Calculated properties

Within r2SCAN shifted to the HSE06 gap, lithium copper niobium oxide (Li3CuNb4O12) in P1, no. 1 is found to have a refractive index at 589 nm (at 30° from b) of 2.31, a refractive index at 589 nm (at 36° from c) of 2.48 and a refractive index at 589 nm (at 4° from a) of 2.50.
bismuth triselenide (Bi2Se3) in P21/m, no. 11 was studied in r2SCAN+rVV10, where its elastic constant (C11) equals 41.2 GPa, its elastic constant (C12) equals 19.3 GPa, its elastic constant (C13) equals 21.3 GPa, its elastic constant (C22) equals 74.1 GPa, its elastic constant (C23) equals 22.3 GPa and its elastic constant (C33) equals 51.4 GPa.
Within r2SCAN+U, cesium manganese tin oxide (Cs2MnSn3O8) in R3m, no. 160 is found to have an electron density of states mass of 0.40 m_e, an effective density of conduction states at 300 K of 6.3e+18 per cm³, a distance to the next conduction band of its spin of 1.75 eV, a hole mass of 2.9 m_e, a hole density of states mass of 7.4 m_e and an effective density of valence states at 300 K of 5.1e+20 per cm³.
Within r2SCAN, potassium nickel neptunium oxide (K2NiNp3O12) in C2/m, no. 12 is found to have a distance to the next valence band of its spin of 0.32 eV and a distance to the valence top of the other spin of 0.20 eV.